Simulation summary

Q: What does PBE0-D3(BJ)//ωB97X-D3(BJ) give for the gas-phase ion-pair formation e⁻ + SnH(NMe2) → Sn(NMe2)⁺ + H⁻ + e⁻ (remark: not checked against measurements)?
A: The thermochemical onset at 0 K is 8.38 eV.

Task: estimate the transition-state theory on rev-vdW-DF2//r2SCAN+rVV10 (no better than guessing on published processes) result for the initial uptake of MoF6 after the inhibitor 3-hexyne (100 Pa; a full layer wherever it stays) on adsorbate-free W(110) against non-crystalline Si3N4 with 4.3 NH2 and 4.3 NH per square nanometre (partial pressure of the precursor: 10 Pa) (remark: this method missed its lab check on sticking probabilities; first steps on ideal surfaces, not a film's selectivity; one patch of a glass that a learned potential made; the limits are for a further step that takes 1 s or no time; the slab has a lower form; this approach missed its lab check on selectivity; uptake on W(110) is rough).
Answer: log10 uptake-rate ratio, W(110) over Si3N4, at 250 °C (lower bound) -5.5, log10 uptake-rate ratio, W(110) over Si3N4, at 400 °C (lower bound) -6.8, log10 uptake-rate ratio, W(110) over Si3N4, at 550 °C (lower bound) -7.6, upper end of the range of log10(rate on W(110) / rate on Si3N4) for uptake at 250 °C 1.1, upper end of the range of log10(rate on W(110) / rate on Si3N4) for uptake at 400 °C 1.2 and upper end of the range of log10(rate on W(110) / rate on Si3N4) for uptake at 550 °C 1.4

Q: What does r2SCAN+rVV10 give for the In2S3 analogue of monolayer α-In2Se3 (uniform polarization reversal at fixed lattice, starting with the fourfold metal below and sixfold above, s is the path length over all atoms) (remark: not checked against measurements)?
A: The energy relative to the start at s = 0.39 Å is 6.7 meV per 5-atom cell, the energy relative to the start at s = 0.83 Å is 20.3 meV per 5-atom cell, the energy relative to the start at s = 1.35 Å is 22.4 meV per 5-atom cell, the energy relative to the start at s = 1.73 Å is 5.6 meV per 5-atom cell, the energy relative to the start at s = 2.15 Å is -20.3 meV per 5-atom cell and the energy relative to the start at s = 2.63 Å is -24.8 meV per 5-atom cell.

Q: What does HSE06 on r2SCAN geometries give for an O atom (bonded to 3 Ga at 1.84 to 2.03 Å) in amorphous indium gallium oxide with an atomic In:Ga ratio of 1:5 (defect-free, melt-quenched sample 1) (remark: such values missed their lab check; a learned potential made the glass)?
A: The NQCC C_Q for ¹⁷O is 3.62 MHz.

Task: estimate the DFT-r2SCAN result for Mg_Si in beta-N4Si3 (net spin moment: 2 μB for charge 0, 1 μB for charge -1) (remark: depends on the cell's size).
Answer: mass-weighted lattice relaxation ΔQ between the 0 and -1 charge states 0.34 amu^½ Å and largest shift in atomic position between the relaxed 0 and -1 charge states 0.03 Å

Q: What does rev-vdW-DF2 give for RhH(PF3)* → RhH* + PF3* on Si-terminated RhSi(011) (MnP-type, b < a < c) (remark: this method missed its lab check)?
A: The E_TS − E_IS, with the adsorbed reactant as initial state is 1.48 eV.

Q: What does BEEF-vdW on rev-vdW-DF2 geometries give for an ordered monolayer of the phosphonic acid C6H7O3P (R-PO(OH)2 → RPO3H* + ½ H2, R = phenyl) on clean Cu(100) single-crystal surface (3.94 × 10¹⁴ molecules/cm², 2 per cell) (remark: this kind of calculation missed its lab check; such changes were mostly too negative)?
A: The ΔWF upon coating is -1.60 eV.

Task: estimate the DD-PBE0 result for substitutional F on the O site in amorphous In-Zn-O (In:Zn = 1:2) (parent site O, CN = 4: Zn 1.99 Å, In 2.17 Å, In 2.19 Å, In 2.35 Å, Fermi level: CBM, references: ½F2, ½O2) (remark: a learned potential made the glass; not checked against measurements; one site in one model).
Answer: charged-state formation energy (q = +1) -1.16 eV and charged-state formation energy (q = -1) 1.03 eV

Task: estimate the r2SCAN+rVV10//rev-vdW-DF2 result for the reaction ring-C6* → chain-C6* on Ni-terminated δ-Ni2Si(100) (axes b < a < c) (chain-C6: a chain of bare carbon atoms, ring-C6: a ring of bare carbon atoms) (remark: the same calculation in rev-vdW-DF2 missed its lab check).
Answer: E_TS − E_IS, with the adsorbed reactant as initial state 0.26 eV

Task: estimate the CCSD(T)//ωB97X-D3(BJ) result for dissociative ionization of gaseous Te(SiH3) by electron impact yielding Te⁺ + SiH3 + 2 e⁻ (remark: not checked against measurements).
Answer: thermochemical onset at 0 K 11.43 eV

Q: What does r2SCAN+rVV10 give for t-Hf0.5Zr0.5O2:Sc (P42/nmc) with 6.25% Sc on the cation sublattice and 1.56% charge-compensating V_O on the O sublattice (epitaxial constraint: polar phase (111), biaxial strain 0%, orientation of lowest energy for this phase, 1 SQS, Hf15Zr15Sc2O63) (remark: not checked against measurements)?
A: The mean electronic dielectric constant is 4.90.

Q: What does DFT-PBEsol give for polar Pca2₁ orthorhombic HfO2 ((001) film, -1% biaxial strain, homogeneous switching with exchange of the polar and spacer layers) (remark: the same calculation in r2SCAN+rVV10 missed its lab check; real films switch at far lower fields)?
A: The E_c (intrinsic, max. path slope, forward) is 19.7 MV/cm and the ideal coercive field from the steepest point of the switching energy profile, backward is 19.5 MV/cm.

Q: What does rev-vdW-DF2 give for MoN(CO) adsorbed on Mo(110)?
A: The net adsorbate charge (Bader partitioning of the electron density) is -1.46 e, the work function change upon adsorption at one adsorbate per 1.12 nm² is -0.08 eV and the highest harmonic wavenumber of the adsorbate is 1526 cm-1.

Task: estimate the LAK on r2SCAN geometries result for an O atom (bonded to 2 In, 1 Ga and 1 Zn at 1.89 to 2.31 Å) in low-density non-crystalline InGaZnO4 (mass density 5.24 g/cm³) (defect-free, melt-quenched sample 7) (remark: such values missed their lab check; a learned potential made the glass; the sign means little, as η is near 1).
Answer: NQCC C_Q for ¹⁷O -1.92 MHz

Task: estimate the RPBE + Boltzmann transport result for AlB2-type B2Sc (P6/mmm) (remark: the same calculation in r2SCAN missed its lab check).
Answer: phonon-limited electron mean free path at 295 K along the a axis, calculated as ρλ divided by the phonon-limited resistivity 11.9 nm, electron mean free path in the c direction at 295 K, as the ρλ product over the electron-phonon resistivity 12.6 nm, electron mean free path along [100], weighted by contribution to the current, at 295 K 13.1 nm and current-weighted electron mean free path along the c axis at 295 K 14.0 nm

Q: What does B2GP-PLYP-D3(BJ)//ωB97X-D3(BJ) give for the gas-phase dissociative ionization e⁻ + CH2=C=O → CHCO⁺ + H + 2 e⁻ (parent molecule: ketene) (remark: this method's mean absolute error is over its lab check's limit)?
A: The thermochemical onset at 0 K is 14.34 eV.

Task: estimate the r2SCAN+rVV10 with HSE06 band edges result for Sn_Te in Te-I (at the chemical-potential limit giving the lowest formation energy, Δμ(Sn) = -0.58 eV, Δμ(Te) = 0 eV (elemental references)) (remark: an unsure finite-size correction; not checked against measurements).
Answer: formation energy in the -1 charge state with the Fermi level at the valence band maximum 1.41 eV, formation energy in the -2 charge state with the Fermi level at the valence band maximum 1.46 eV and ΔH_f (E_F = E_VBM + E_g/2) 0.85 eV

Task: estimate the rev-vdW-DF2 result for an adlayer of CN on Si-terminated Mo3Si(110) (1.35 nm² cell) (remark: not checked against measurements).
Answer: E_f/adsorbate (mean) at 0.7 per nm², gas references CH4, NH3 and H2 2.50 eV and E_f/adsorbate (mean) at 5.9 per nm², gas references CH4, NH3 and H2 2.41 eV

Task: estimate the transition-state theory on rev-vdW-DF2//r2SCAN+rVV10 result for the reaction AcOH → C2H3O2* + H* (by C-H scission; AcOH = acetic acid) on bare Pt(111) (1.07 nm² cell, gas at 10 Pa) (remark: this method missed its lab check on sticking probabilities; assumes that the H is carried off; its electronic state is in doubt; with estimated vibrations).
Answer: log10 of the net rate per site in s⁻¹ at 150 °C, for this reaction in the absence of competing ones -3.8, log10 of the net rate per site in s⁻¹ at 250 °C, for this reaction in the absence of competing ones -3.1, log10 of the net rate per site in s⁻¹ at 350 °C, for this reaction in the absence of competing ones -2.5 and log10 of the net rate per site in s⁻¹ at 450 °C, for this reaction in the absence of competing ones -2.1

Q: What does B2GP-PLYP-D3(BJ)//ωB97X-D3(BJ) give for the gas-phase dissociative ionization e⁻ + SF5 → SF4 + F⁺ + 2 e⁻ (remark: not checked against measurements)?
A: The thermochemical onset at 0 K is 18.98 eV.

Task: estimate the DFT-PBEsol result for the band of the scissor of SiH2 bonded to Si (mixed with the scissor of SiH2 bonded to two Si; one mode per cell) at the reacting site after the step Si2H6(g) → Si2H5* + H* (at the two atoms of one dimer (bare Si and bare Si)) on clean Si(001)-(2×1) surface (cell area 2.4 nm²) (remark: not checked against measurements; the product may have lower forms; rough, from few k-points).
Answer: in-plane infrared intensity I_x + I_y per cell 170 km/mol

Task: estimate the r2SCAN-D4/SMD//B3LYP-D4 result for the aqueous reaction H2O + H8O12Si4 (SMILES O[Si]1(O)O[Si](O)(O)O[Si](O)(O)O[Si](O)(O)O1) → Si(OH)3(OSi(OH)2(OSi(OH)2(OSi(OH)3))) (undissociated molecules at 1 mol/L in pure water, no explicit solvent) (remark: checked against only a few measurements).
Answer: Δ_rG(25 °C) 12.4 kJ mol⁻¹

Task: estimate the DD-r2SCAN result for S_Si in 4H-CSi (lowest formation energy configuration for each q) (remark: the same atoms are lower as another defect; not checked against measurements).
Answer: transition level ε(0/+1) measured from the VBM 2.35 eV, pressure coefficient of ε(+1/0) − E_V 13 meV/GPa and pressure coefficient of E_C − ε(+1/0) -10 meV/GPa
Experimentally, CSi (4H, P63mc) has a defect level below the conduction band of 410 meV, or 0.41 eV (for S, donor, cubic site (assignment uncertain), Hall effect).

Task: estimate the harmonic transition-state theory on optB88-vdW//rev-vdW-DF2 result for H atom transfer from adsorbed CH2OH to the Si-terminated NiSi2(111) surface, leaving CHOH* (remark: the same calculation in rev-vdW-DF2 missed its lab check on barriers).
Answer: lg(k_fwd/s⁻¹) at 200 °C -1.4, lg(k_fwd/s⁻¹) at 300 °C 1.1, lg(k_fwd/s⁻¹) at 400 °C 2.8 and log10 k_b (s⁻¹ per site, unit coverages) at 300 °C 7.8